First-principles data

When a manganese dopant on a hafnium site in m-HfO2 (charge -1, spin 2, about C1 symmetry, nucleus: O with 2 Hf at 1.99 to 2.06 Å and 1 Mn at 2.15 Å, 2.15 Å from the atom with the most spin) is calculated with HSE06, the net p spin on the atom (in its PAW sphere) is 0.041 electrons. We ran HSE06 on a boron dopant on a silicon site adjacent to an arsenic dopant on a silicon site in low quartz (SiO2) (charge -1, spin 1/2, about C1 symmetry, nucleus: O with 1 B at 1.49 Å and 1 As at 1.77 Å, 1.77 Å from the atom with the most spin) (remark: this charge is never the stable one) and found that its net p spin on the atom (in its PAW sphere) is 0.249 electrons. We ran HSE06 on a missing oxygen atom adjacent to a missing aluminum atom in theta-Al2O3 (charge +2, spin 3/2, on the Al site with 4 O at a mean 1.77 Å and the O site with 3 Al at a mean 1.83 Å, about Cs symmetry, nucleus: O with 3 Al at 1.80 to 1.94 Å, 2.98 Å from the atom with the most spin, mean of 2 alike) (remark: the ground state is unsure) and found that its net p spin on the atom (in its PAW sphere) is 0.428 electrons. When antisite zinc on the gallium sublattice adjacent to a silicon dopant on a gallium site in indium gallium zinc oxide InGaZnO4 in P2/m, monoclinic (Ga and Zn ordered in rows, charge +1, spin 1/2, about C1 symmetry, nucleus: O with 2 Ga at 1.91 to 2.14 Å and 2 Zn at 1.98 to 2.01 Å, 2.64 Å from the atom with the most spin) is calculated with HSE06, the net p spin on the atom (in its PAW sphere) is 0.057 electrons. We ran HSE06 on an oxygen dopant on a nitrogen site adjacent to a germanium dopant on a silicon site in beta-Si3N4 in P6_3/m, hexagonal (charge 0, spin 1/2, on the N site with 3 Si at a mean 1.73 Å, about Cs symmetry, nucleus: N with 3 Si at 1.74 Å, 3.76 Å from the atom with the most spin) (remark: this charge is never the stable one) and found that its net p spin on the atom (in its PAW sphere) is 0.007 electrons. We ran HSE06 on Sb on N's site in wurtzite GaN in P63mc (charge +2, spin 1, about C1 symmetry, nucleus: N with 4 Ga at 1.91 to 1.98 Å, 3.17 Å from the atom with the most spin) (remark: the ground state is unsure) and found that its net p spin on the atom (in its PAW sphere) is 0.064 electrons.